r²SCAN gives vacancy-mediated Os diffusion in cubic zirconium carbide (ZrC) (Fm-3m) (on Zr's site, paired with a vacancy of Zr) (remark: this method missed its lab check; a lower path may be missing) an activation energy of diffusion at a fixed vacancy concentration of 3.29 eV.

PBEsol on r2SCAN geometries predicts that vacancy-mediated Cr diffusion in trigonal ditungsten carbide (W2C) (P-31m) (on W's site, paired with a vacancy of W) (remark: the same calculation in r2SCAN missed its lab check) has an activation energy of diffusion at a fixed vacancy concentration of 2.34 eV.

optB86b-vdW on r2SCAN geometries gives vacancy-mediated vanadium diffusion in cubic OsAl (Pm-3m) (on Al's site, paired with a vacancy of Al) (remark: the same calculation in r2SCAN missed its lab check; a lower, disordered structure isn't counted) an activation energy of diffusion at a fixed vacancy concentration of 4.43 eV.

optB86b-vdW on r2SCAN geometries predicts that vacancy-mediated Ni diffusion in hexagonal molybdenum phosphide (MoP) (P-6m2) (on P's site, paired with a vacancy of P) (remark: the same calculation in r2SCAN missed its lab check; an upper bound) has an activation energy of diffusion at a fixed vacancy concentration of 1.84 eV.

optB86b-vdW on r2SCAN geometries predicts that vacancy-mediated Be diffusion in hexagonal tantalum nitride (TaN) (P-6m2) (on N's site, paired with a vacancy of N) (remark: the same calculation in r2SCAN missed its lab check; may not be converged with the cell's size) has an activation energy of diffusion at a fixed vacancy concentration of 2.77 eV.